Simulation summary

Crystal & Space group & System & Functional & Remark & Result \\
\hline
Co-Pt-Ni compound CoPt₃Ni₃ & Imm2, #44 & - & PET-OMat-S (machine-learned potential) & - & formation energy -0.06 eV per atom \\
MnPd₅Si (manganese palladium silicide) & P4/mmm, #123 & - & MACE-MPA-0 (machine-learned potential) & - & volume 15.4 Å³ per atom \\
HfGeO₄ & Cm, #8 & - & GGA-PBEsol & doubtful: two programs disagree under PBEsol & calculated band gap 2.63 eV \\
GaAl₅P₄As₂ & Cm, #8 & - & PET-OMAD-S+D3(BJ) (machine-learned potential) & - & elastic Debye temperature 422.0 K \\
CdSnZn₂O₄ (cadmium tin zinc oxide) & Pmm2, #25 & - & LMBJ & doubtful & hole mass (harmonic mean over directions) 6.589 m_e \\
MgCu₂SiSSe₃ & Cm, #8 & - & HSE & - & calculated band gap 2.22 eV \\
eriochalcite (H₄CuO₂Cl₂) & - & at 2.5 GPa & PBEsol0 & - & calculated band gap 3.96 eV \\
Sr2ZrHfO6 & Fm-3m & - & mTASK & - & mean electron effective mass 0.52 electron masses \\
MgHg₄STe₄ & I4̄m2, #119 & - & GGA-PBEsol & - & lattice constant a 4.532 Å; lattice constant c 31.56 Å; density 7.016 g/cm³; mean distance to the nearest neighbour 2.740 Å \\
La2FeGaC & P4/mmm & on the lattice of Sc2FeGaC & HISS & - & calculated band gap 0.00 eV \\
Y-V-Co compound YV₂Co₂ & I4/mmm, #139 & - & r²SCAN & - & density of states within about 0.2 eV of the Fermi level 0.685 states/eV per atom \\
CsGeN & P4/nmm & - & DD-r2SCANH & - & calculated smallest direct gap 4.954 eV \\
V-Mn-Ni compound VMnNi₂ & I4/mmm, #139 & - & PBEsol+SOC & doubtful & density of states within about 0.2 eV of the Fermi level 0.774 states/eV per atom; largest spin moment on one atom 2.382 μB; largest orbital moment on one atom, in size 0.017 μB \\
CdAlSbSe & R3m, #160 & - & r²SCAN & without LO-TO splitting & highest zone-center phonon frequency 343 cm⁻¹ \\
NbVN₂ (niobium vanadium nitride) & Fdd2, #43 & - & GGA-PBEsol & - & formation energy -1.33 eV per atom \\
CrAu6In & P4/mmm & spins alternating (100) planes & r²SCAN & - & volume 17.8 Å³ per atom \\